Calculated properties

r²SCAN gives an O vacancy holding one H in amorphous InGaZnO4 (cooled at 270 K/ps) (charge +1, with H bonded to In at 1.92 Å, In at 2.06 Å, and 2.62 Å from the nearest O) (remark: a learned potential made the glass; this method's wavenumbers just missed their lab check) a frequency of the highest harmonic H mode of 1214 cm⁻¹ and a Bader net charge on hydrogen of -0.46 e.